First-principles data

Hf2Ta2WC5 in Imm2 was studied in DFT (PBE) (remark: doubtful: it includes the strain energy of another functional's geometry), where its energy of mixing from Ta4WC5 and Hf4WC5 in the Immm structure equals -19.96 meV/atom.